We ran r2SCAN+rVV10 on free-standing HfO2(111) (rhombohedral R3 parent phase, thickness of 5 cation layers) (indexed on a 5.1 × 5.1 × 5.1 Å cell, 1 HF adsorbed on each face per 44 Å² cell, faces labelled by the as-cut polarization) (remark: not checked against measurements; the film left that phase as it relaxed, and what it became depends on the search) and found that its effective coordination number in cation layer 1 (counted from the polarization's positive face) is 6.0, its effective coordination number in cation layer 2 (counted from the polarization's positive face) is 6.8, its effective coordination number in cation layer 3 (counted from the polarization's positive face) is 6.9, its effective coordination number in cation layer 4 (counted from the polarization's positive face) is 6.8 and its effective coordination number in cation layer 5 (counted from the polarization's positive face) is 6.0.